DFT results

Crystal  Case  Theory  Remark  Result
vacancy on the Ga site near the interface of Al2O3 and As-terminated In0.5Ga0.5As (001)  depth 2.4 Å into In0.5Ga0.5As from interface 1 (top As-terminated In0.5Ga0.5As(001)/Al2O3 interface), bonded to 4 As  TASK  one site in one model; one charge is only metastable; includes a wider rearrangement of the stack; not converged with the cell's size; a lower state of another sort isn't counted; the same calculation in HSE06 missed its lab check  thermodynamic charge-state transition energy (0/-1) from the valence band top of In0.5Ga0.5As -0.69 eV
As vacancy near the interface of pseudomorphic In0.5Al0.5As on In0.5Ga0.5As(001)  0.7 Å into the In0.5Ga0.5As from interface 1, at a site bonded to 1 Al + 1 Ga + 2 In  TASK  one site in one model; one charge is only metastable; the defect moves or rebonds away from this site; not converged with the cell's size; the same calculation in HSE06 missed its lab check  thermodynamic charge-state transition energy (-1/-3) from the valence band top of In0.5Ga0.5As 1.11 eV; thermodynamic charge-state transition energy (-2/-3) from the valence band top of In0.5Ga0.5As 1.06 eV
a Ga vacancy near the interface of pseudomorphic In0.5Ga0.5As on InP(001)  2.3 Å into the In0.5Ga0.5As from interface 1, at a site bonded to 4 As  HSE06 hybrid DFT  one site in one model; one charge is only metastable; the defect moves or rebonds away from this site; not converged with the cell's size; this method missed its lab check  thermodynamic charge-state transition energy (+1/-2) from the valence band top of In0.5Ga0.5As 0.53 eV; conduction band minimum of In0.5Ga0.5As minus the (+1/-2) charge transition level -0.02 eV; thermodynamic charge-state transition energy (+1/-2) from the valence band top of InP 0.99 eV; conduction band minimum of InP minus the (+1/-2) charge transition level 0.33 eV; thermodynamic charge-state transition energy (0/-1) from the valence band top of In0.5Ga0.5As 0.73 eV; conduction band minimum of In0.5Ga0.5As minus the (0/-1) charge transition level -0.22 eV